Ca$_{3}$ZnTa$_{4}$N$_{4}$O$_{8}$ (P-42m) / DFT (PBEsol) (remark: doubtful: the cell and its end members may not have kept one structure) / ΔE$_{mix}$ vs. I4/mcm CaTaNO$_{2}$ and I4/mcm ZnTaNO$_{2}$ 2.262 meV/atom
CaZn$_{3}$Ta$_{4}$N$_{4}$O$_{8}$ (P-42m) / HSE06 hybrid DFT (remark: doubtful: the cell and its end members may not have kept one structure) / ΔE$_{mix}$ vs. I4/mcm CaTaNO$_{2}$ and I4/mcm ZnTaNO$_{2}$ 3.138 meV/atom